Simulation summary

We ran AMSET without the carriers' screening of phonons (r2SCAN's bands fitted to HSE06's, with spin-orbit coupling) on Mg2SeS (Pna21) (temperature: 600, bands: hse06, carriers: electrons, doping: 19) and found that its n-type Seebeck coefficient S (10¹⁹ cm⁻³, 600 K, AMSET) is -205 uV/K, its AMSET power factor at 600 K and optimal electron doping is 2.7 μW/(cm K²), its maximum n-type power factor along the best axis at 600 K (AMSET) is 2.8 μW/(cm K²), its best-to-worst-axis S²σ ratio at 600 K from AMSET, at the electron concentration that maximizes the best-axis S²σ is 1.1 and its maximum n-type thermoelectric figure of merit at 600 K for an assumed κL is 0.14. When CuAu-I ordered GaInAs2 (P-4m2) is calculated with AMSET without the carriers' screening of phonons (r2SCAN's bands fitted to HSE06's, with spin-orbit coupling), the n-type Seebeck coefficient S (10¹⁹ cm⁻³, 600 K, AMSET) is -78 uV/K, the Fröhlich scattering rate for electrons in the pristine material at 600 K is 11.5 per ps and the fraction of electron scattering due to polar phonons in the pure crystal at 600 K is 93 %. When BeTe (F-43m) (temperature: 600, bands: hse06, carriers: electrons, doping: 19) is calculated with AMSET without the carriers' screening of phonons (r2SCAN's bands fitted to HSE06's, with spin-orbit coupling), the n-type Seebeck coefficient S (10¹⁹ cm⁻³, 600 K, AMSET) is -381 uV/K, the AMSET power factor at 600 K and optimal electron doping is 30.6 μW/(cm K²), the maximum n-type power factor along the best axis at 600 K (AMSET) is 30.6 μW/(cm K²), the best-to-worst-axis S²σ ratio at 600 K from AMSET, at the electron concentration that maximizes the best-axis S²σ is 1.0 and the maximum n-type thermoelectric figure of merit at 600 K for an assumed κL is 1.05. When SnIn2MgAs4 (I-42m) is calculated with AMSET without the carriers' screening of phonons (r2SCAN's bands fitted to HSE06's, with spin-orbit coupling), the n-type Seebeck coefficient S (10¹⁹ cm⁻³, 600 K, AMSET) is -98 uV/K, the Fröhlich scattering rate for electrons in the pristine material at 600 K is 19.9 per ps, the fraction of electron scattering due to polar phonons in the pure crystal at 600 K is 95 % and the electron conductivity σn at 600 K (10¹⁹ electrons/cm³, AMSET) is 831 S/cm. We ran AMSET without the carriers' screening of phonons (r2SCAN's bands fitted to HSE06's, without spin-orbit coupling) on SrBi2Te4 (R-3m) (temperature: 600, bands: hse06, carriers: electrons, doping: 19) and found that its n-type Seebeck coefficient S (10¹⁹ cm⁻³, 600 K, AMSET) is -218 uV/K, its AMSET power factor at 600 K and optimal electron doping is 4.4 μW/(cm K²), its maximum n-type power factor along the best axis at 600 K (AMSET) is 5.8 μW/(cm K²), its best-to-worst-axis S²σ ratio at 600 K from AMSET, at the electron concentration that maximizes the best-axis S²σ is 3.3 and its maximum n-type thermoelectric figure of merit at 600 K for an assumed κL is 0.22. When CdCu2SiSe4 (I-42m) (temperature: 600, bands: hse06, carriers: electrons, doping: 19) is calculated with AMSET without the carriers' screening of phonons (r2SCAN's bands fitted to HSE06's, with spin-orbit coupling), the n-type Seebeck coefficient S (10¹⁹ cm⁻³, 600 K, AMSET) is -161 uV/K. We ran AMSET without the carriers' screening of phonons (r2SCAN's bands fitted to HSE06's, with spin-orbit coupling) on Ga2SiS (I-42d) and found that its n-type Seebeck coefficient S (10¹⁹ cm⁻³, 600 K, AMSET) is -420 uV/K, its Fröhlich scattering rate for electrons in the pristine material at 600 K is 48.4 per ps and its fraction of electron scattering due to polar phonons in the pure crystal at 600 K is 83 %. We ran AMSET without the carriers' screening of phonons (r2SCAN's bands fitted to HSE06's, with spin-orbit coupling) on CuGa2AsTe2 (I-4m2) and found that its n-type Seebeck coefficient S (10¹⁹ cm⁻³, 600 K, AMSET) is -222 uV/K and its Fröhlich scattering rate for electrons in the pristine material at 600 K is 14.9 per ps. When MgGeAs2 (I-42d) is calculated with AMSET without the carriers' screening of phonons (r2SCAN's bands fitted to HSE06's, with spin-orbit coupling), the n-type Seebeck coefficient S (10¹⁹ cm⁻³, 600 K, AMSET) is -216 uV/K, the Fröhlich scattering rate for electrons in the pristine material at 600 K is 20.3 per ps, the fraction of electron scattering due to polar phonons in the pure crystal at 600 K is 90 % and the electron conductivity σn at 600 K (10¹⁹ electrons/cm³, AMSET) is 317 S/cm. When chalcopyrite GaCuTe2 is calculated with AMSET without the carriers' screening of phonons (r2SCAN's bands fitted to HSE06's, with spin-orbit coupling), the n-type Seebeck coefficient S (10¹⁹ cm⁻³, 600 K, AMSET) is -239 uV/K and the Fröhlich scattering rate for electrons in the pristine material at 600 K is 21.1 per ps. When Cd3Te2S (Cc) (temperature: 600, bands: hse06, carriers: electrons, doping: 19) is calculated with AMSET without the carriers' screening of phonons (r2SCAN's bands fitted to HSE06's, with spin-orbit coupling), the n-type Seebeck coefficient S (10¹⁹ cm⁻³, 600 K, AMSET) is -141 uV/K, the AMSET power factor at 600 K and optimal electron doping is 3.9 μW/(cm K²), the maximum n-type power factor along the best axis at 600 K (AMSET) is 4.0 μW/(cm K²), the best-to-worst-axis S²σ ratio at 600 K from AMSET, at the electron concentration that maximizes the best-axis S²σ is 1.0 and the maximum n-type thermoelectric figure of merit at 600 K for an assumed κL is 0.20. When Ge3AsP2 (C2/m) is calculated with AMSET without the carriers' screening of phonons (r2SCAN's bands fitted to HSE06's, with spin-orbit coupling), the n-type Seebeck coefficient S (10¹⁹ cm⁻³, 600 K, AMSET) is -403 uV/K, the Fröhlich scattering rate for electrons in the pristine material at 600 K is 19.5 per ps, the fraction of electron scattering due to polar phonons in the pure crystal at 600 K is 64 % and the electron conductivity σn at 600 K (10¹⁹ electrons/cm³, AMSET) is 118 S/cm. We ran AMSET without the carriers' screening of phonons (r2SCAN's bands fitted to HSE06's, with spin-orbit coupling) on BeCu2GeS4 (I-4) (temperature: 600, bands: hse06, carriers: electrons, doping: 19) and found that its n-type Seebeck coefficient S (10¹⁹ cm⁻³, 600 K, AMSET) is -351 uV/K, its AMSET power factor at 600 K and optimal electron doping is 11.0 μW/(cm K²), its maximum n-type power factor along the best axis at 600 K (AMSET) is 12.7 μW/(cm K²), its best-to-worst-axis S²σ ratio at 600 K from AMSET, at the electron concentration that maximizes the best-axis S²σ is 1.7 and its maximum n-type thermoelectric figure of merit at 600 K for an assumed κL is 0.52. We ran AMSET without the carriers' screening of phonons (r2SCAN's bands fitted to HSE06's, with spin-orbit coupling) on chalcopyrite BeSnAs2 (I-42d) and found that its n-type Seebeck coefficient S (10¹⁹ cm⁻³, 600 K, AMSET) is -348 uV/K, its Fröhlich scattering rate for electrons in the pristine material at 600 K is 29.6 per ps, its fraction of electron scattering due to polar phonons in the pure crystal at 600 K is 93 % and its electron conductivity σn at 600 K (10¹⁹ electrons/cm³, AMSET) is 154 S/cm. We ran AMSET without the carriers' screening of phonons (r2SCAN's bands fitted to HSE06's, with spin-orbit coupling) on NaCs3S2 (P21/m) (temperature: 600, bands: hse06, carriers: electrons, doping: 19) and found that its n-type Seebeck coefficient S (10¹⁹ cm⁻³, 600 K, AMSET) is -261 uV/K, its AMSET power factor at 600 K and optimal electron doping is 1.8 μW/(cm K²), its maximum n-type power factor along the best axis at 600 K (AMSET) is 2.3 μW/(cm K²), its best-to-worst-axis S²σ ratio at 600 K from AMSET, at the electron concentration that maximizes the best-axis S²σ is 1.8 and its maximum n-type thermoelectric figure of merit at 600 K for an assumed κL is 0.10. We ran AMSET without the carriers' screening of phonons (r2SCAN's bands fitted to HSE06's, with spin-orbit coupling) on Zn2TeS (I-42d) (temperature: 600, bands: hse06, carriers: electrons, doping: 19) and found that its n-type Seebeck coefficient S (10¹⁹ cm⁻³, 600 K, AMSET) is -166 uV/K, its AMSET power factor at 600 K and optimal electron doping is 4.7 μW/(cm K²), its maximum n-type power factor along the best axis at 600 K (AMSET) is 4.7 μW/(cm K²), its best-to-worst-axis S²σ ratio at 600 K from AMSET, at the electron concentration that maximizes the best-axis S²σ is 1.0 and its maximum n-type thermoelectric figure of merit at 600 K for an assumed κL is 0.23.